Q: What does rev-vdW-DF2//r2SCAN+rVV10 give for the reaction CoCp2 → Co(C5H5)* + C5H5* (CoCp2 = bis(cyclopentadienyl)cobalt) at a full inhibitor layer of (dimethylamino)trimethylsilane (bound by SiMe3(NMe2) → SiC5H14N* + ½ H2; 2.0 per nm²), less one molecule per cell, on bare Co(0001) (1.47 nm² cell) (remark: not checked against measurements; the inhibitors move aside, over an unknown barrier)?
A: The ΔE$_{rxn}$ (separated reactants → adsorbed products) is -1.99 eV.